- beta-Ga2O3 in #12, vacancy on O's site, 4-fold coordinated O site, defect charge +2: DFT-HSE06 (remark: a lower structure may have been missed; this charge state may not be the stable one) distance of the nearest gallium neighbor from the vacancy center 2.22 angstrom, radial distance r from the vacancy to the 2nd to 3rd nearest of its neighbouring Ga atoms 2.30 angstrom, distance from the vacancy site to the 4th closest Ga atom 2.83 angstrom